interstitial hydrogen near the interface between amorphous Al₂O₃ and the underlying amorphous SiO₂, 0.7 Å into the amorphous SiO2 from interface 1, bonded to 1 O at charge +1, bonded to 2 Al at charge -1; HISS (remark: one site in one model; a metastable level in HSE06; the same calculation in HSE06 missed its lab check); E_t − E_v (+1/0), a-Al₂O₃ 6.00 eV
[Ge(C₂H₄O₂)(OH)₄]2- in aqueous media, octahedral, singlet, ligand bound by 2 alcohol O; ligand, in any protonation state: ethylene glycol; ωB97M-V/SMD//B3LYP-D4 with no outer waters; HOMO energy -8.872 eV; LUMO energy (may be a diffuse state) 0.976 eV; solvation energy ΔE_solv in implicit solvent -923.3 kJ mol⁻¹; magnitude of the dipole moment with the center of mass as origin 4.91 D
aqueous [WOF5]²⁻, octahedral, doublet; ωB97M-V/SMD//B3LYP-D4 with no outer waters; HOMO energy -7.112 eV; LUMO energy (may be a diffuse state) 1.133 eV; solvation energy ΔE_solv in implicit solvent -836.4 kJ mol⁻¹; magnitude of the dipole moment with the center of mass as origin 0.99 D
amorphous oxide with a metal composition of In:Ga:Zn = 1:3:2, O atom (bonded to 2 In, 1 Ga and 1 Zn; 2.63 Å from the defect) at interstitial H (charge +1; as a hydroxyl; nearest metals Ga at 2.4 Å, In at 2.5 Å, In at 2.5 Å, Zn at 2.7 Å and Ga at 2.9 Å); r2SCAN (remark: not checked against measurements; a learned potential made the glass; without the cell's charged background, about 0.2 eV higher per unit of positive charge; with the core hole its sign may differ); ΔE_B(O 1s, initial state) with respect to the pristine-film O average 0.27 eV; initial-state O 1s core-level binding energy shift relative to the same atom in the defect-free structure 0.18 eV
amorphous In-Zn mixed oxide with a molar In-to-Zn ratio of 1:3, In atom (bonded to 6 O at 2.13 to 2.26 Å), defect-free, quenched sample 5; r2SCAN with semicore states (remark: such values missed their lab check, which had only other elements; a learned potential made the glass); quadrupole coupling constant C_Q of ¹¹⁵In -160 MHz
rhombohedral LaAlO3 in R-3c, interstitial H, charge -1, Ci symmetry, local vibrational mode: the 3rd highest of 3; r2SCAN; KE(defect H)/KE(mode) 0.92; mode kinetic energy fraction on O at 2.10 Å from the defect H atom (higher value of 2 such neighbors) 0.03; fractional contribution to the mode's kinetic energy from the smaller contributor of 2 oxygen atoms 2.10 Å from the defect's hydrogen 0.03; angle of the mode eigenvector to the crystallographic c axis at the defect's hydrogen atom 72 degrees
amorphous In-Ga mixed oxide with a molar In-to-Ga ratio of 2:1, O atom (bonded to 2 In and 1 Ga at 1.81 to 2.17 Å), defect-free, quenched sample 5; LAK on r2SCAN geometries (remark: such values missed their lab check; a learned potential made the glass); ¹⁷O QCC (C_Q) 2.81 MHz
amorphous oxide with a metal composition of In:Ga:Zn = 2:1:3, In atom (bonded to 6 O; 3.69 Å from the defect) at interstitial H (charge -1; as H on metal; nearest metals Zn at 1.5 Å, Zn at 1.8 Å, Zn at 1.9 Å, Zn at 2.9 Å and Zn at 3.4 Å); LAK on r2SCAN geometries (remark: such values missed their lab check, which had only other elements; a learned potential made the glass; usually not the lowest form at this charge; includes a lasting rearrangement of the glass); quadrupole coupling constant C_Q of ¹¹⁵In 246 MHz
gaseous CrO2Et2, name: diethyldioxochromium; CCSD(T)//ωB97X-D3(BJ) (remark: not checked against measurements; a large triples correction); EA_v 1.68 eV; vertical electron detachment energy of the anion 2.60 eV
diamond (C), substitutional Na (Na_{C}), net spin 1 μB at charge -2 and 0 μB at charge -3; DD-r2SCAN (remark: an unsure charge correction); trap level E_t − E_v (2-/3-) 5.00 eV; trap depth E_c − E_t (2-/3-) 0.59 eV
bare Pd(111) facet, reaction H2O → OH* + H* (dissociative adsorption), 1.05 nm² cell; RPBE//r2SCAN+rVV10 (remark: not checked against measurements; its electronic state is in doubt); E_ads before reaction (negative = bound) 0.01 eV; energy change on going from the separated reactants to the product 0.64 eV; energy of the product at the best site found, relative to the separated reactants 0.70 eV
amorphous oxide with a metal composition of In:Ga:Zn = 4:1:1, In atom (bonded to 5 O; 3.24 Å from the defect) at interstitial H (charge +1; as a hydroxyl; nearest metals Ga at 2.3 Å, Ga at 2.6 Å, In at 2.7 Å, Zn at 3.2 Å and In at 3.2 Å); LAK on r2SCAN geometries (remark: such values missed their lab check, which had only other elements; a learned potential made the glass); quadrupole coupling constant C_Q of ¹¹⁵In 114 MHz
amorphous Ga-Zn mixed oxide with a molar Ga-to-Zn ratio of 1:5, Zn atom (neighbours O at 1.97, 2.01 and 2.07 Å; H at 1.62 Å; nearest metal Zn at 2.82 Å; 1.62 Å from the defect) at interstitial H (charge -1; as H on metal; nearest metals Zn at 1.6 Å, Zn at 1.7 Å, Zn at 2.5 Å, Zn at 3.0 Å and Ga at 3.0 Å); LAK ΔSCF on r2SCAN geometries (remark: not checked against measurements; a learned potential made the glass; usually not the lowest form at this charge; includes a lasting rearrangement of the glass; without the cell's charged background, about 0.2 eV higher per unit of positive charge); E_B(Zn 2p) − ⟨E_B(Zn 2p, defect-free film)⟩ 0.06 eV
amorphous oxide with a metal composition of In:Ga:Zn = 1:1:2, O atom (of a hydroxyl; neighbours Zn at 1.99 Å (which has 4 O), In at 2.27 Å (6 O), In at 2.36 Å (6 O); H at 0.967 Å; 0.97 Å from the defect) at interstitial H (charge +1; as a hydroxyl; nearest metals Zn at 2.4 Å, In at 2.6 Å, In at 2.7 Å, Zn at 2.9 Å and Zn at 3.0 Å); HSE06 on r2SCAN geometries (remark: such values missed their lab check; a learned potential made the glass); ¹⁷O QCC (C_Q) -6.70 MHz; η (EFG) 0.19
reaction Pt(CH3)2(CO)2(g) + 3/2 N2H4(g) → Pt(s) + 2 CO(g) + 2 H2(g) + 3/2 N2(g) + 2 CH4(g); RPBE//rev-vdW-DF2 (remark: this method missed its lab check, putting depositions too far uphill); electronic energy change of the reaction, ΔE -1.30 eV; Gibbs free energy of reaction at 200 °C and 1 bar partial pressure of each gas -4.95 eV; Gibbs free energy of reaction at 300 °C and 1 bar partial pressure of each gas -5.56 eV; Gibbs free energy of reaction at 400 °C and 1 bar partial pressure of each gas -6.18 eV
the reaction H2* → 2 H* on Si-terminated IrSi(011) (axes b < a < c) precovered with 7.6 Si per nm², 1.57 nm² cell; optB88-vdW//rev-vdW-DF2 (remark: the same calculation in rev-vdW-DF2 missed its lab check on clean surfaces' barriers; the clean surface was searched harder than the layer; the clean surface's value is doubtful; it binds differently on the clean surface); transition-state destabilisation relative to the clean surface, both energies referenced to the gas (positive = less stable) -0.06 eV
gas-phase protolysis NbH3Cp2 + HI → NbH2Cp2I + H2; transition-state theory with Eckart tunneling on PBE0-D3(BJ)//ωB97X-D3(BJ) (remark: the same calculation in ωB97M-V missed its lab check on rates); log10 rate constant (cm3 molecule-1 s-1, 100 °C, high-P limit) -17.7; log10 rate constant (cm3 molecule-1 s-1, 200 °C, high-P limit) -16.6; log10 rate constant (cm3 molecule-1 s-1, 300 °C, high-P limit) -15.8; log10 rate constant (cm3 molecule-1 s-1, 400 °C, high-P limit) -15.2
amorphous In-Ga mixed oxide with a molar In-to-Ga ratio of 1:2, O atom (neighbours Ga at 1.82 Å (which has 5 O), Ga at 1.85 Å (4 O), In at 2.09 Å (6 O); 3.66 Å from the defect) at interstitial H (charge -1; as H on metal; nearest metals Ga at 1.5 Å, Ga at 1.9 Å, Ga at 2.8 Å, In at 3.0 Å and Ga at 3.1 Å); HSE06 on r2SCAN geometries (remark: such values missed their lab check; a learned potential made the glass; usually not the lowest form at this charge); ¹⁷O QCC (C_Q) 5.02 MHz; η (EFG) 0.36
H interstitial close to the Si(111)/Si₃N₄ interface, 5.8 Å into the Si from interface 1, bonded to 2 Si at charge +1, bonded to 1 Si at charge -1; HSE06 (remark: one site in one model); net spin polarization N↑ − N↓ in charge state +1 0.00 μ_B; d(H–Si), shortest bond of the H atom, q = +1 1.614 Å; IAO partial charge on H (charge state +1) -0.12 e
amorphous Ga-Zn mixed oxide with a molar Ga-to-Zn ratio of 2:1, O atom (bonded to 2 Ga and 1 Zn; 3.31 Å from the defect) at an O vacancy holding two H (charge 0; as two H on metals; the missing O was bonded to 2 Ga and 2 Zn; nearest metals Ga at 2.2 Å, Ga at 2.4 Å, Zn at 2.5 Å, Zn at 2.6 Å and Ga at 3.6 Å); r2SCAN (remark: such values missed their lab check; a learned potential made the glass); ¹⁷O QCC (C_Q) 4.96 MHz; η (EFG) 0.20
Cu at the Σ11 (113)[1-10] symmetric tilt grain boundary in bcc Mo, one solute atom per 0.99 nm²; RPBE (remark: the same calculation in r2SCAN missed its lab check); segregation energy at the most stable site, relative to a substitutional site in bulk Mo (negative = favorable segregation) -0.87 eV
C-type Sc₂O₃, complex formed by Al substituting for Sc and Zr substituting for Sc (Al_{Sc}–Zr_{Sc}), charge +1, on the Sc site with 6 O at 2.12 Å and the Sc site with 6 O at 2.08 to 2.16 Å, atom: Zr with 6 O at 2.06 to 2.16 Å, part of the defect; HSE06 ΔSCF on r2SCAN geometries (remark: such values missed their lab check, which had only other elements); Zr 3d binding energy minus that of zirconium substituting for scandium in charge state +1 -0.02 eV
hydroxylated rutile SnO₂(110) with 4.7 terminal and 4.7 bridging OH per nm², In atom (in CH4InO; bonded to O and C, and to 2 O of the surface) of the adsorbed product of the step O-InMe2* + H2O → O-InMe(OH)* + CH4 (earlier: InMe3 binds at O-H and loses Me as CH4), coverage 0.78 per nm²; r2SCAN ΔSCF on r2SCAN+rVV10 geometries (remark: its lab check passed, but had no case like this; its calibration, in a metal, may not carry over; the product may have lower forms); BE(In 3d5/2) relative to E_vac of the surface prior to adsorption (single-line experimental calibration) 450.64 eV
amorphous HfO₂/amorphous SiO₂ heterostructure, O atom (bonded to 3 Hf at 1.97 to 2.09 Å; 3.8 Å from the defect's centre; 3.2 Å into the amorphous HfO2 from the other interface) at an O vacancy (charge +1; spin moment 1 μB; 5.5 Å into the amorphous HfO2 from the interface) in a stack; HSE06 ΔSCF (remark: atoms' shifts narrowly missed their lab check; one small model of the interface; the mean of any spin-split line); O 1s CLS vs. the same atom with the defect absent 0.27 eV
wurtzite ZnO in P63mc, Ag on Zn's site next to S on O's site, charge 0, spin 1/2, about C3v symmetry, nucleus: O with 4 Zn at 1.96 to 1.98 Å, 5.41 Å from the atom with the most spin, mean of 3 alike; PBEsol on HSE06 geometries; isotropic hyperfine interaction with the oxygen-17 nucleus -6.56 MHz; electron–nuclear dipolar coupling constant T for ¹⁷O (A∥ = A_iso + 2T) -3.11 MHz; quadrupolar coupling constant χ of oxygen-17 -0.55 MHz; Voronoi atomic spin population ρ 0.019 electrons
CHCC adsorbed on RuAl(110) exposing both Al and Ru atoms; r2SCAN+rVV10//rev-vdW-DF2 (remark: the same calculation in rev-vdW-DF2 missed its lab check; the slab's lower magnetic state isn't used); reaction energy of formation from gaseous CH₄ and gaseous H₂ 4.23 eV
4H-SiC in P6₃mc, complex formed by Al substituting for Si and a F interstitial (Al_{Si}–Fᵢ), 4H polytype, charge 0, on the Si site with 4 C at 1.88 to 1.89 Å, atom: F with 1 C at 1.46 Å and 1 Al at 1.72 Å, part of the defect; r2SCAN; ground-state Bader charge of F -0.79 e
zinc-blende Si₀.₅Ge₀.₅ in F4̄3m, Co interstitial (Coᵢ), an ordered alloy, charge 0, spin 3/2, about Td symmetry, nucleus: Si with 4 Ge at 2.40 Å, 7.21 Å from the atom with the most spin, mean of 4 alike; DD-PBE0 on HSE06 geometries (remark: the isotropic part lacks core polarization); isotropic ²⁹Si hyperfine parameter A_iso -3.17 MHz; b(²⁹Si) (A∥ = a + 2b) -0.06 MHz
Si vacancy with added 3 H near the interface of nitrided SiO2 on 4H-SiC(11-20), 2.2 Å into the 4H-SiC from interface 1; HISS (remark: one site in one model; a broken-symmetry spin state; not checked against measurements); E_b relative to 3 free H atoms (positive if bound), at fixed charge q = -1 12.85 eV
lone Zr adatom at a step of W(110) whose edge runs along a close-packed row; transition-state theory on r2SCAN+rVV10 (remark: this method missed its lab check on barriers; the slab's magnetism may be an artefact); edge-diffusion jump rate per path along the base of the step at 25 °C 300 s⁻¹; edge-diffusion jump rate per path along the base of the step at 100 °C 30000 s⁻¹; edge-diffusion jump rate per path along the base of the step at 250 °C 5.5e+06 s⁻¹; edge-diffusion jump rate per path along the base of the step at 400 °C 9.9e+07 s⁻¹
amorphous oxide with a metal composition of In:Ga:Zn = 5:1:6, Zn atom (bonded to 5 O at 2.01 to 2.23 Å), defect-free, quenched sample 5; LAK on r2SCAN geometries (remark: such values missed their lab check; a learned potential made the glass); ⁶⁷Zn quadrupole coupling constant (C_Q) 13.7 MHz
monoclinic ordered Ga₀.₁₂₅Al₀.₈₇₅N in Cm, Pd interstitial (Pdᵢ), an ordered alloy; r2SCAN with HSE06 band edges (remark: a lower state may be missing; not converged with the cell's size); E_ZPL (electron capture, initial charge +1) 3.22 eV; lattice reorganization energy λ (e⁻ capture, initial q = +1) 0.64 eV; free-to-bound emission linewidth at 300 K (electron capture in charge state +1) 0.55 eV